DFT results

formula, symmetry, system, experimental value, method, remark, result
L21 Co2MnGa, -, -, "ordered moment = 3 μB (L21, for Mn)", r2SCAN+rVV10, -, mean density of states in a window of roughly ±0.4 eV centred on EF 0.763 states/eV per atom; near-EF spin polarization 11.43 %; largest single-site spin moment (m_max) 2.974 μB
KAsF6, C2/m, "(010) surface, 11.5 Å film", -, vdW-DF3-opt1, -, EA 3.96 eV
Ta2W5, R-3m, "(0001) surface, 12.9 Å film", -, r2SCAN+SOC, -, work function Φ 4.23 eV
LaAgCu (100), #12, 8.1 Å thick, -, HSEsol, doubtful: it includes the strain energy of another functional's geometry, E_surf 1.25 J m-2
Au2Ga2Sb, P63/mmc, "neutral Au-on-Sb antisite, 30-atom cell, from the pure elements", -, vdW-DF3-opt2, doubtful: it includes the strain energy of another functional's geometry, E_f 0.06 eV
L21 Co2FeAl, -, "Ti at the Co position, 1 out of 16", -, DFT (PBEsol), doubtful, mean density of states in a window of roughly ±0.4 eV centred on EF 0.521 states/eV per atom; near-EF spin polarization -9.78 %; net spin magnetization integrated over the cell 35.75 μB; largest single-site spin moment (m_max) 2.724 μB
Ti2CoNi3Al10, #38, -, -, hybrid DFT (HSE06), -, mean density of states in a window of roughly ±0.4 eV centred on EF 0.236 states/eV per atom; excess enthalpy over a mechanical mixture of I4/mmm TiNi2Al5 and I4/mmm TiCo2Al5 4.011 meV atom⁻¹
FeIn2S4, I-42m, "neutral Fe vacancy, 35-atom cell", -, DFT (PBEsol), -, mean density of states in a window of roughly ±0.4 eV centred on EF 0.277 states/eV per atom; near-EF spin polarization -65.13 %; net spin magnetization integrated over the cell 18 μB; largest single-site spin moment (m_max) 3.301 μB
La2NiGaO6, #12, "neutral O vacancy (site 2 of 2), supercell size: 40 atoms", -, HISS, -, calculated max. energy gap near EF 1.747 eV; calculated energy of the lowest unoccupied state relative to the highest occupied state 1.747 eV; largest single-site spin moment (m_max) 1.721 μB
Ba4AgAuO6, Cmcm, "Cl substituting for O (site 3 of 3), 1 in 12", -, DFT (r2SCAN), -, net spin magnetization integrated over the cell 1 μB; largest single-site spin moment (m_max) 0.203 μB
K2CaBr4 (100), #12, 18.3 Å thick, -, DFT (LDA), -, calculated bandgap energy 4.10 eV
Pd4CdGa, #1, -, -, DFT (PBEsol), -, atomic volume 15.2 A^3/atom
BaPd2PSb, I4/mmm, "neutral Ba vacancy, 30-atom cell, from the pure elements", -, DFT (r2SCAN), -, E_f 4.46 eV
CrZrTaC3, #44, -, -, WC, -, mean density of states in a window of roughly ±0.2 eV centred on EF 0.431 states/eV per atom; near-EF spin polarization 44.59 %; largest single-site spin moment (m_max) 2.260 μB
Ta2Nb5Co6 (10-11), #166, 4.2 Å thick, -, DFT (PBEsol), -, work function Φ 4.22 eV
Ti3ZnN, #194, -, -, DFT (PBEsol), -, lowest optical-branch frequency at the BZ center (negative for an imaginary mode) 127.9 1/cm